Formula & Symmetry & System & Theory & Result & experimental value \\
\hline
CuCdAlS$_{3}$ & Cm, monoclinic & - & r2SCAN & lattice constant a 12.81 Å; b-axis lattice constant 3.835 Å; cell length c 5.529 Å & - \\
Sr$_{2}$ZnSb$_{2}$ & Ibam, orthorhombic & - & r2SCAN & lattice constant a 6.927 Å; b-axis lattice constant 13.61 Å; cell length c 6.783 Å & - \\
NbSiSe & P4/nmm, tetragonal & As$_\text{Si}$ defect, 1 in 8 & r2SCAN+D3(BJ) & lattice constant a 3.432 Å; cell length c 9.329 Å; average distance from the impurity site to the 8 nearest atoms 2.564 Å; relative change in volume per atom 0.583 % & - \\
ordered Rb$_{0.8}$K$_{0.2}$H & R-3m, rhombohedral & - & r2SCAN & lattice constant a 4.194 Å; cell length c 51.47 Å & - \\
Hf$_{3}$TiSe$_{6}$Te$_{2}$ & P2/m, monoclinic & I$_\text{Te}$ defect, 1 in 4 & r2SCAN+D3(BJ) & lattice constant a 6.491 Å; b-axis lattice constant 3.747 Å; cell length c 12.72 Å; average distance from the impurity site to the 3 nearest atoms 2.938 Å; relative change in volume per atom -0.010 % & - \\
InGa$_{2}$As$_{3}$ & Pmm2, orthorhombic & Fe$_\text{Ga}$ defect (site 1 of 3), 1 in 8 & r2SCAN & lattice constant a 4.102 Å; b-axis lattice constant 12.35 Å; cell length c 5.808 Å; average distance from the impurity site to the 4 nearest atoms 2.449 Å; relative change in volume per atom -0.159 % & - \\
HgZn3S4 & P-43m & Cl substituting for S, 6.25% Cl & r2SCAN & lattice constant a 5.562 Å; average distance from the impurity site to the 4 nearest atoms 2.651 Å; relative change in volume per atom 2.276 % & - \\
La$_{3}$NOS$_{2}$ & C2/m, monoclinic & Se$_\text{S}$ defect (6-fold site), 1 in 8 & r2SCAN & lattice constant a 15.87 Å; b-axis lattice constant 4.104 Å; cell length c 10.06 Å; relative change in volume per atom 0.441 % & - \\
ErNiC2 & Amm2 & Lu substituting for Er, 25% Lu & PBEsol & lattice constant a 3.485 Å; b-axis lattice constant 4.481 Å; cell length c 5.914 Å; average distance from the impurity site to the 14 nearest atoms 2.714 Å; relative change in volume per atom -1.138 % & - \\
Cd$_{4}$Zn$_{4}$S$_{3}$Se$_{5}$ & P3m1, trigonal & Mg$_\text{Zn}$ defect (site 2 of 4), 1 in 12 & r2SCAN & lattice constant a 4.096 Å; cell length c 27.10 Å; average distance from the impurity site to the 4 nearest atoms 2.572 Å; relative change in volume per atom 0.648 % & - \\
Mn2Fe2Ni3 & R3m & Re substituting for Mn (next to 6 Mn and 6 Ni), 25% Re & r2SCAN & lattice constant a 2.610 Å; cell length c 43.12 Å; average distance from the impurity site to the 12 nearest atoms 2.603 Å; relative change in volume per atom 0.962 % & - \\
TiNbV$_{4}$ & F-43m, cubic & - & r2SCAN & lattice constant a 7.095 Å & - \\
Pd$_{5}$BiSe$_{2}$ & - & Sb$_\text{Bi}$ defect in a sheet, 1 in 4 & r2SCAN & lattice constant a 4.164 Å; z$_{max}$ − z$_{min}$ of the atomic positions 6.619 Å; average distance from the impurity site to the 12 nearest atoms 2.841 Å; change in the in-plane area per atom -0.528 % & - \\
CsRbTeF$_{6}$ & P3, trigonal & - & HSE06 & lattice constant a 6.750 Å; cell length c 4.504 Å & - \\
beta-Y$_{2}$Si$_{2}$O$_{7}$ & C2/m, monoclinic & Ta$_\text{Y}$ defect, 1 in 6 & HSE06 & lattice constant a 6.821 Å; b-axis lattice constant 8.986 Å; cell length c 4.690 Å; average distance from the impurity site to the 6 nearest atoms 2.160 Å; relative change in volume per atom -1.736 % & - \\
Ga2AlSb3 & Pmm2 & - & r2SCAN & lattice constant a 4.352 Å; b-axis lattice constant 13.06 Å; cell length c 6.134 Å & - \\
ZrTi$_{2}$Se$_{6}$ & - & free-standing 2D crystal & r2SCAN & lattice constant a 3.656 Å; b-axis lattice constant 18.96 Å; z$_{max}$ − z$_{min}$ of the atomic positions 3.129 Å & - \\
MgLa$_{2}$MnO$_{6}$ & R-3, rhombohedral & - & r2SCAN & lattice constant a 5.512 Å; cell length c 13.27 Å & - \\
L12 AuCu$_{3}$ & - & - & r2SCAN & lattice constant a 3.733 Å & a = 3.754 Å (ordered, chemically ordered, synchrotron powder XRD) \\
HfZr$_{2}$Au & P4/mmm, tetragonal & - & r2SCAN & lattice constant a 3.219 Å; cell length c 8.205 Å; density 10.90 g/cm3; mean nearest-neighbour distance 3.026 Å; mean interatomic distance between gold and its 12 nearest neighbouring atoms 3.064 Å & - \\
Hf$_{2}$MnB$_{2}$ & P4/mbm, tetragonal & Re$_\text{Mn}$ defect, 1 in 6 & r2SCAN & lattice constant a 6.094 Å; cell length c 3.345 Å; average distance from the impurity site to the 12 nearest atoms 2.700 Å; relative change in volume per atom 1.028 % & - \\
AuOCl & R-3, rhombohedral & H$_\text{O}$ defect, 1 in 12 & HSE06 & lattice constant a 13.53 Å; cell length c 6.654 Å; average distance from the impurity site to the 3 nearest atoms 2.048 Å; relative change in volume per atom 1.041 % & - \\
W3Mo3Pt2 & P4mm & Pd substituting for Pt (next to 4 Mo and 8 W), 1 in 8 & r2SCAN & lattice constant a 3.953 Å; cell length c 7.923 Å; average distance from the impurity site to the 12 nearest atoms 2.796 Å; relative change in volume per atom -0.068 % & - \\
RhGe$_{4}$ & P3$_{1}$21, trigonal & - & r2SCAN & lattice constant a 6.216 Å; cell length c 7.829 Å; density 7.481 g/cm3; mean nearest-neighbour distance 2.540 Å; shortest interatomic contact 2.516 Å & a = 6.19, c = 7.802 Å (hexagonal, synthesised at 2.5 GPa), density = 7.5 g/cm³ (experimental, not X-ray) \\